DFT results

Crystal & Symmetry & System & Method & Remark & Result \\
\hline
Ba2AuP & - & (110) film, about 8 Å thick (on the ordered crystal's own axes) & PBEsol+D3 & - & theoretical band gap 0.3 eV \\
IrGe4 & P3121 & Y substituting for Ir, 1 in 6 & SCAN & doubtful: it includes the strain energy of another functional's geometry & substitution energy 2.1 eV \\
LuCaNaH6 & P-6 & neutral V(H) (10-fold site), 27-atom cell & HSE06 hybrid DFT & - & mean outward shift of the defect site's first shell of neighbours -0.011 Å; largest shift of a host atom 0.052 Å \\
In3La9N2 & P-3m1 & - & r2SCAN meta-GGA & - & density of states within about 0.4 eV of the Fermi level 0.812 states/eV per atom \\
Pd4HfMg3 & P4/mmm & neutral Mg(Pd) (next to 8 Mg and 6 Pd), 32-atom cell & DFT-LDA & - & density of states within about 0.4 eV of the Fermi level 0.477 states/eV per atom \\
Pt6Ba2GeAs & R-3m & - & DFT (PBEsol) & - & lowest optical phonon at the zone centre (negative if imaginary) 42.23 cm⁻¹ \\
Cu2MgBaSi2 & P-3m1 & - & PET-OMAD-S (machine-learned potential) & - & bulk modulus 66 GPa \\
PuRu & Pm-3m & (110) surface, 7.0 Å film & PBEsol+SOC & doubtful & density of states within about 0.2 eV of the Fermi level 2.782 states/eV per atom; largest spin moment on one atom 4.684 μB; largest orbital moment on one atom, in size 2.342 μB \\